Computed values

## ZrPd6Pt2 (C2/m)
r²SCAN results
4d-projected local density of states at the Fermi level per eV per zirconium atom: 0.20
4d-projected local density of states at the Fermi level per eV per palladium atom: 0.92
5d-projected local density of states at the Fermi level per eV per platinum atom: 0.91